{"compound": "Al4GeO8(001) surface", "space_group": "C2/m, #12", "system": "O-terminated, with Al beneath, from the bulk band edges", "method": "HSE06", "E_vac − E_CBM [eV]": 3.29}
{"compound": "Ba6Bi2Te3O18(001) surface", "space_group": "Immm, #71", "system": "terminated by 2 O, with BiTeO2 beneath", "method": "r2SCAN", "calculated energy gap at the surface [eV]": 2.02}
{"compound": "rhombohedral graphite (carbon)", "space_group": "R-3m, #166", "system": "(0001) slab, C-terminated, with C beneath", "method": "r2SCAN+rVV10", "surface energy per unit area [J/m²]": 0.21, "experimental value": "C (graphite, P63/mmc): surface energy 0.11 J/m² ((0001) face, basal plane, approximate)"}
{"compound": "zinc-blende ZnS", "space_group": "F-43m, #216", "system": "Al(Zn)–Cl(S) center", "method": "HSE06", "remark": "the host may rearrange around Al_Zn–Cl_S(0); shallow levels aren't counted", "q_min (most negative stable charge) [e]": 0}
{"compound": "orthorhombic zirconium(IV) nitride", "system": "C(N) center, 4c site at fractional coordinates (0.36, 0.25, 0.48), chemical potentials from the compound's predicted decomposition products", "method": "r2SCAN with HSE06 band edges", "defect formation energy at the valence band maximum (q = +3) [eV]": 1.27, "defect formation energy at the valence band maximum (q = +2) [eV]": 2.02, "defect formation energy at the valence band maximum (q = +1) [eV]": 2.90, "defect formation energy at the valence band maximum (q = 0) [eV]": 3.22, "defect formation energy at the valence band maximum (q = -1) [eV]": 3.24}
{"compound": "LaYZn2As2O2", "space_group": "P4mm, #99", "system": "Se(As) center, site at 0 0 0.46, multiplicity 1, Wyckoff letter a", "method": "r2SCAN with HSE06 band edges", "E(0/1+) - E_VBM [eV]": 1.57, "E_CBM - E(0/1+) [eV]": 0.01}
{"compound": "GaAl3Sb4(110) surface", "space_group": "P-43m, #215", "system": "Al2Sb2-terminated, with GaAlSb2 beneath, from the bulk band edges", "method": "HSE06", "E_vac − E_CBM [eV]": 3.99}
{"compound": "La3ONSe2(20-1) surface", "space_group": "C2/m, #12", "system": "O-terminated, with La beneath, from the bulk band edges", "method": "r2SCAN", "E_vac − E_VBM [eV]": 4.53}
{"compound": "LiTlS", "space_group": "P4/nmm, #129", "system": "Tl(i) center", "method": "r2SCAN+rVV10 with HSE06 band edges", "remark": "further charges may be stable", "luminescence band width at 300 K for capture of a hole by the defect with charge -1 [eV]": 0.28}
{"compound": "HgZn3Se4", "space_group": "Pmn21, #31", "system": "V(Zn) center, 2a site (0, 0.83, 0.49), most favorable growth conditions for the defect", "method": "r2SCAN+rVV10 with HSE06 band edges", "defect formation energy at the valence band maximum (q = -2) [eV]": 2.73}
{"compound": "Li2RuSnN", "space_group": "P4/mmm, #123", "method": "r2SCAN", "density of states at the Fermi energy including spin-orbit interaction [per eV per atom]": 0.18}
{"compound": "NiBi3", "space_group": "Pnma, #62", "system": "dilute Ba impurity", "method": "r2SCAN+rVV10", "remark": "it replaces Bi", "solution energy E_sol at solute saturation [eV]": 0.36, "solute misfit volume [Å³ per solute atom]": 8.7}
{"compound": "Sc4Mg3Hf", "space_group": "P4/mmm", "system": "(001) surface, ending in Sc over Hf", "method": "r2SCAN", "E_vac − EF [eV]": 2.86}
{"compound": "hexagonal lanthana", "system": "Sr(La) center", "method": "HSE06", "remark": "the host may rearrange around Sr_La(+1)", "magnetic moment (q = +1) [μ_B]": 2}
{"compound": "NaRhZrO4", "space_group": "Imma", "system": "Na vacancy", "method": "r2SCAN with HSE06 band edges", "remark": "further charges may be stable", "emission bandwidth at 300 K for electron capture by a center of charge 0 [eV]": 0.48}
{"compound": "CaMg(AsO4)F", "space_group": "C2/c", "system": "Gd on Ca's site", "method": "HSE06", "remark": "4f levels left out", "E(1−/1+) - E_VBM [eV]": 5.20, "E_CBM - E(1−/1+) [eV]": 1.12}